Crystal; System; Theory; Remark; O 1s BE shift (initial state only) vs. mean O BE of the defect-free film [eV]; O 1s binding energy shift without final-state effects, relative to the same atom in the absence of the defect [eV]
reduced-density amorphous InGaZnO4 (ρ = 5.24 g cm⁻³); "O atom (bonded to 1 In, 1 Ga and 1 Zn; 2.56 Å from the defect) at interstitial H (charge -1; as a hydroxyl; nearest metals Ga at 2.6 Å, In at 2.7 Å, In at 2.7 Å, In at 2.9 Å and Zn at 3.0 Å)"; DFT-r2SCAN; "not checked against measurements; a learned potential made the glass; metals trap two of the electrons, and in HSE06 such forms are almost never as stable as charge +1; includes a lasting rearrangement of the glass; without the cell's charged background, about 0.2 eV higher per unit of positive charge; with the core hole its sign may differ"; 0.07; -0.18